Calculated properties

RhPt5 (#164), (10-13) slab | DFT (r2SCAN) | E_vac − E_F: 5.59 eV
Ba4InO (#63), (010) slab | r²SCAN+rVV10 | E_vac − E_F: 2.30 eV
Mn2GeC (#194), (10-10) slab | DFT (r2SCAN) | E_vac − E_F: 4.27 eV
Y3SnN (#194), (10-10) slab | DFT (r2SCAN) | E_vac − E_F: 3.76 eV
PaTe3 (#11), (001) slab | vdW-DF-cx | E_vac − E_F: 4.84 eV
Sc5CoGa2 (#55), (201) slab | DFT (r2SCAN) | E_vac − E_F: 3.69 eV
Y5As4Te (#71), (001) slab | r²SCAN+rVV10 | E_vac − E_F: 3.13 eV
Hf3Ge2As4 (#62), (111) slab | r²SCAN+rVV10 | E_vac − E_F: 4.37 eV
Nd5NSe4 (#11), (10-2) slab | DFT (r2SCAN) | E_vac − E_F: 2.52 eV
Hf2Ta2PdSe (P4/nmm), (001) surface | rev-vdW-DF2 | E_vac − E_F: 4.12 eV
Ti5Si4 (#92), (210) slab | DFT (r2SCAN) | E_vac − E_F: 4.06 eV
YFe3Si2 (#191), (11-22) slab | DFT (r2SCAN) | E_vac − E_F: 3.91 eV